r2SCAN predicts that ZrPtS3Te in P3m1 (remark: doubtful: it includes the strain energy of another functional's geometry) has a formation energy of -1.10 eV per atom.
LAK gives RbMgBiBr$_{6}$ in P312, no. 149 a formation energy of -1.54 eV per atom.
SCAN gives Cu$_{2}$ZnSiSeSTe$_{2}$ in Cm, no. 8 (remark: doubtful: it includes the strain energy of another functional's geometry) a formation energy of -0.33 eV per atom.
HSE06 gives ordered Hf$_{0.5}$Ti$_{0.5}$Zn in P4mm, no. 99 a formation energy of -0.14 eV per atom.
r2SCAN+rVV10 predicts that ordered Al$_{0.5}$In$_{0.375}$Ga$_{0.125}$ in P4/mmm, no. 123 (remark: doubtful: it includes the strain energy of another functional's geometry) has a formation energy of 0.18 eV per atom.
HSE06 gives CsInSe in Cmcm a formation energy of -0.88 eV per atom.
r2SCAN+D3(BJ) predicts that ordered Mg$_{0.5}$Zn$_{0.5}$S in Pna2$_{1}$, no. 33 (remark: doubtful: it includes the strain energy of another functional's geometry) has a formation energy of -1.36 eV per atom.
mBEEF gives SnSe2 in Fd-3m a formation energy of -0.31 eV per atom. In the lab, SnSe2 (P-3m1) shows a formation enthalpy of -125 kJ/mol (298 K).
MACE-MPA-0 (machine-learned potential) gives LaPdCu$_{4}$ in Cmmm, no. 65 a formation energy of -0.32 eV per atom.
GAM predicts that PbRu$_{2}$O$_{6}$ in P-31m, no. 162 has a formation energy of -0.74 eV per atom.
PBEsol predicts that ordered Ge$_{0.5}$Sn$_{0.5}$S in C2/m, no. 12 has a formation energy of -0.36 eV per atom.
SCAN gives SrPd2As2 in I4/mmm (remark: doubtful: it includes the strain energy of another functional's geometry) a formation energy of -0.86 eV per atom.